{"formula": "ScHf2N", "sg": "Cmmm, no. 65", "xc": "r2SCAN", "shear modulus [GPa]": 59, "modulus of elasticity [GPa]": 153}
{"formula": "Na3Mn2SbO6", "sg": "C2/m, no. 12", "xc": "the RPA on formation and cohesion (on r2SCAN's orbitals)", "cohesive energy E_coh from ACFDT-RPA [eV per atom]": 4.07}